Ti₂TaWN₄ in I4/mmm / MACE-MPA-0 (machine-learned potential) / heat of formation: -1.2 eV per atom
YbPt₂Si₂ in I4/mmm / HSE06 / heat of formation: -1.0 eV per atom
InGeS₃ in C2/m / LDA / heat of formation: -0.5 eV per atom
AgBiSBr₂ in Cmcm / r²SCAN / heat of formation: -0.6 eV per atom
Li₂Ca₄PNSe₂ in I4/mmm / SCAN+rVV10 / heat of formation: -1.4 eV per atom
Li₄HCl₂Br in P2/m / vdW-DF-cx / heat of formation: -1.6 eV per atom
Hf₂PdIn in P4/mmm / LDA / heat of formation: -0.5 eV per atom
Ti4Pt4Sn3Si in Amm2 / PBEsol / heat of formation: -0.9 eV per atom
WRh5Al4 in P4/mmm / OFR2 (remark: doubtful: it includes the strain energy of another functional's geometry) / heat of formation: -0.9 eV per atom
RbAg3Se2 in P-3m1 / r²SCAN / heat of formation: -0.5 eV per atom
InBiS₂ in R3m / HSE06 (remark: doubtful: it includes the strain energy of another functional's geometry) / heat of formation: -0.3 eV per atom
W₂MoS₅Te in P3m1 / HSE06+D3(BJ) (remark: doubtful: it includes the strain energy of another functional's geometry) / heat of formation: -0.8 eV per atom
Cs₂Sr₂PAs in P4mm / PET-OMAD-S (machine-learned potential) / heat of formation: -0.8 eV per atom
ZrSc3Fe2Pd2 in I4mm / PBEsol / heat of formation: -0.5 eV per atom
Mn₄Pd₄Ge in I4/mmm / HSE06 (remark: not the ground state) / heat of formation: -0.5 eV per atom
Ca₂ZnO₃ in C2/m / HSE06 / heat of formation: -2.4 eV per atom
ScZr2N3 in P-3m1 / RPA@r2SCAN (remark: doubtful: it includes the strain energy of another functional's geometry) / heat of formation: -1.9 eV per atom
AuVO₃ in R3̄ / HSE06 / heat of formation: -1.4 eV per atom
TaIrCu in Imm2 / r2SCAN+rVV10 (remark: doubtful: it includes the strain energy of another functional's geometry) / heat of formation: -0.4 eV per atom
YAu₂Cd in Fm3̄m / PBEsol / heat of formation: -0.7 eV per atom
Sn₄SSe₇ in P3m1 / BEEF-vdW / heat of formation: -0.3 eV per atom
SrOF in C2/m / RPA@r2SCAN / heat of formation: -3.2 eV per atom
RuAl₂ in Fddd / r2SCAN+rVV10 (remark: doubtful: it includes the strain energy of another functional's geometry) / heat of formation: -0.8 eV per atom
In₃N₂As in P6₃mc / PET-OMAD-S (machine-learned potential) / heat of formation: 0.1 eV per atom
HfTiN2O in I4mm / RPA@r2SCAN / heat of formation: -2.1 eV per atom
CrFe₂Ir₉ in P3̄m1 / BLYP (remark: doubtful: it includes the strain energy of another functional's geometry) / heat of formation: -0.1 eV per atom
ZnInGaTe₂S₂ in P1 / r²SCAN / heat of formation: -0.7 eV per atom
Pt₄NbV₃ in I4/mmm / r2SCAN+D3(BJ) / heat of formation: -0.6 eV per atom
BAl₃N₂As₂ in Cm / MACE-MPA-0 (machine-learned potential) / heat of formation: -0.6 eV per atom
CuHfN₂ in I4₁/amd / r²SCAN / heat of formation: -0.8 eV per atom
Sc₂Co₃Ir₃B₄ in Cmmm / r²SCAN / heat of formation: -0.6 eV per atom
ZrAgCu in P6̄m2 / LDA / heat of formation: -0.1 eV per atom